First-principles data

## amorphous InGaZnO₄ generated with a cooling rate of 3 K/ps, O atom (neighbours Ga at 1.86 Å (which has 3 O), Zn at 1.93 Å (4 O), In at 2.15 Å (5 O); 2.1 Å from the defect) at an O vacancy (charge 0; the missing O was bonded to 3 Ga; nearest metals Ga at 1.7 Å, Ga at 1.9 Å, Ga at 2.4 Å, Ga at 2.8 Å and Zn at 3.3 Å)
HSE06 on r²SCAN geometries results
remark: such values missed their lab check; a learned potential made the glass
¹⁷O C_Q: 5.26 MHz
EFG asymmetry parameter η: 0.30

## α-cristobalite SiO2(101) with 4.9 single silanols per nm², reaction O-Si(nPr)(OMe)2* + H2O → O-Si(nPr)(OH)(OMe)* + MeOH (co-reactant's ligand exchange; following O-H* + Si(nPr)(OMe)3 → O-Si(nPr)(OMe)2* + MeOH; the grafted Si is bonded to one O of the surface), 1.63 nm² cell
transition-state theory on HSE06-D3(BJ)//r²SCAN+rVV10 results
remark: r2SCAN+rVV10 missed its lab check on barriers; a higher saddle may lie on the way
log10 r (r in s⁻¹ per free site), from the gas phase at 1 Torr and 100 °C: -9.0
log10 r (r in s⁻¹ per free site), from the gas phase at 1 Torr and 200 °C: -7.0
log10 r (r in s⁻¹ per free site), from the gas phase at 1 Torr and 300 °C: -5.7
log10 r (r in s⁻¹ per free site), from the gas phase at 1 Torr and 400 °C: -4.8
log₁₀ of the first-order rate constant for reaction from the adsorbed state, in s⁻¹, at 100 °C: -6.3
log₁₀ of the first-order rate constant for reaction from the adsorbed state, in s⁻¹, at 200 °C: -2.6

## monoclinic HfO2 (P21/c), Ca on Hf's site, charge -2, atom: O with 2 Hf at 1.96 to 2.04 Å and 1 Ca at 2.21 Å, 2.2 Å from the defect
r²SCAN ΔSCF results
remark: such values missed their lab check
O 1s binding energy shift with respect to the corresponding site in the pristine bulk: -1.04 eV
O 1s XPS chemical shift vs. the mean of all oxygen sites in the defect-free crystal: -1.29 eV
initial-state O 1s binding-energy shift with respect to the corresponding site in the pristine crystal: -1.06 eV
screening contribution to the O 1s binding-energy shift with respect to the corresponding site in the pristine crystal: 0.02 eV